{"formula": "rutile-type PdF2", "xc": "PW91", "electronic density of states near the Fermi level (within about 0.2 eV) [states/eV per atom]": 0.781}
{"formula": "yttrium iron boride (YFe2B2)", "sg": "No. 139", "case": "-4.5% biaxial strain in the (100) plane, other dimensions held", "xc": "DFT-LDA", "electronic density of states near the Fermi level (within about 0.2 eV) [states/eV per atom]": 0.749, "degree of spin polarisation around EF [%]": -42.82, "maximum local spin moment [μ_B]": 0.862}